First-principles data

We ran r²SCAN on interstitial Cu in zinc-blende SiGe (F-43m) (an ordered alloy, net spin 0 μB at charge +1 and 1 μB at charge 0) (remark: such values missed their lab check) and found that its Franck–Condon shift dFC in charge state +1, from the geometry of charge state 0 is 0.02 eV, its dimensionless Huang–Rhys coupling constant S for the defect relaxing in charge state +1 from its charge 0 geometry is 0.60, its effective vibrational energy ħΩ of the charge +1 state along the +1/0 configuration coordinate is 28 meV, its Franck–Condon shift dFC in charge state 0, from the geometry of charge state +1 is 0.02 eV, its dimensionless Huang–Rhys coupling constant S for the defect relaxing in charge state 0 from its charge +1 geometry is 0.58 and its effective vibrational energy ħΩ of the charge 0 state along the +1/0 configuration coordinate is 28 meV.

We ran r²SCAN on the complex formed by Si on the N site and B substituting for Si in β-trisilicon tetranitride (on N bonded to 3 Si at 1.73 Å on average, magnetization 1 μB per cell at charge -1 and 0 μB per cell at charge -2, not the lowest-energy form at charge -2) (remark: one charge is never the lowest (negative U); the same atoms are lower as another defect; such values missed their lab check) and found that its Franck–Condon shift dFC in charge state -1, from the geometry of charge state -2 is 0.70 eV, its dimensionless Huang–Rhys coupling constant S for the defect relaxing in charge state -1 from its charge -2 geometry is 9.2, its effective vibrational energy ħΩ of the charge -1 state along the -1/-2 configuration coordinate is 65 meV, its Franck–Condon shift dFC in charge state -2, from the geometry of charge state -1 is 0.69 eV, its dimensionless Huang–Rhys coupling constant S for the defect relaxing in charge state -2 from its charge -1 geometry is 9.1 and its effective vibrational energy ħΩ of the charge -2 state along the -1/-2 configuration coordinate is 65 meV.

When Cd substituting for Ge in alpha-germanium(II) selenide is calculated with DD-RSH-CAM (remark: a charge may not be stable; unreliable, as a larger cell changes the relaxation energy greatly), the relaxation energy for hole capture in charge state -1 is 0.23 eV and the mean phonon energy of the q → q + 1 hole-capture transition with q = -1 is 18 meV.

When Se on C's site in C (Fd-3m) (net spin 0 μB at charge 0 and 1 μB at charge -1, in a metastable form at charge 0) is calculated with r²SCAN (remark: one charge would lose its carrier to a band; from an extrapolated curve; such values missed their lab check), the Franck–Condon shift dFC in charge state -1, from the geometry of charge state 0 is 0.30 eV and the dimensionless Huang–Rhys coupling constant S for the defect relaxing in charge state -1 from its charge 0 geometry is 10.

We ran DD-r2SCAN on an interstitial Mo atom in sapphire (aluminum(III) oxide) (net spin moment: 1 μB for charge +1, 0 μB for charge 0) (remark: such values missed their lab check) and found that its Franck–Condon shift dFC in charge state +1, from the geometry of charge state 0 is 1.16 eV, its dimensionless Huang–Rhys coupling constant S for the defect relaxing in charge state +1 from its charge 0 geometry is 13, its effective vibrational energy ħΩ of the charge +1 state along the +1/0 configuration coordinate is 80 meV, its Franck–Condon shift dFC in charge state 0, from the geometry of charge state +1 is 1.15 eV, its dimensionless Huang–Rhys coupling constant S for the defect relaxing in charge state 0 from its charge +1 geometry is 13 and its effective vibrational energy ħΩ of the charge 0 state along the +1/0 configuration coordinate is 79 meV.

When Be on Ga's site next to a vacancy of Ga in wurtzite GaN (P63mc) (net spin 2 μB at charge 0 and 3 μB at charge -1) is calculated with DD-r2SCAN (remark: the same atoms are lower as another defect; may be a broken-symmetry spin state; the spin is unsure; such values missed their lab check), the Franck–Condon shift dFC in charge state 0, from the geometry of charge state -1 is 0.62 eV, the dimensionless Huang–Rhys coupling constant S for the defect relaxing in charge state 0 from its charge -1 geometry is 16, the effective vibrational energy ħΩ of the charge 0 state along the 0/-1 configuration coordinate is 34 meV, the Franck–Condon shift dFC in charge state -1, from the geometry of charge state 0 is 0.49 eV, the dimensionless Huang–Rhys coupling constant S for the defect relaxing in charge state -1 from its charge 0 geometry is 12 and the effective vibrational energy ħΩ of the charge -1 state along the 0/-1 configuration coordinate is 32 meV.

When the complex formed by a native O interstitial and an interstitial H atom in monoclinic hafnium(IV) oxide (No. 14) (overall spin moment 1 μB when the defect charge is -2, 0 μB when it is -3, metastable arrangement when it is -3) is calculated with HSE (remark: one charge is never the lowest (negative U); the pair isn't bound at some charges; such values missed their lab check), the Franck–Condon shift dFC in charge state -2, from the geometry of charge state -3 is 2.66 eV.

When the complex formed by Zr substituting for Si and Al substituting for Si in α-quartz silicon(IV) oxide (net spin moment: 1 μB for charge 0, 0 μB for charge -1) is calculated with DD-r2SCAN (remark: the pair isn't bound at some charges; such values missed their lab check), the Franck–Condon shift dFC in charge state 0, from the geometry of charge state -1 is 1.59 eV, the dimensionless Huang–Rhys coupling constant S for the defect relaxing in charge state 0 from its charge -1 geometry is 45, the effective vibrational energy ħΩ of the charge 0 state along the 0/-1 configuration coordinate is 30 meV, the Franck–Condon shift dFC in charge state -1, from the geometry of charge state 0 is 1.74 eV, the dimensionless Huang–Rhys coupling constant S for the defect relaxing in charge state -1 from its charge 0 geometry is 43 and the effective vibrational energy ħΩ of the charge -1 state along the 0/-1 configuration coordinate is 35 meV.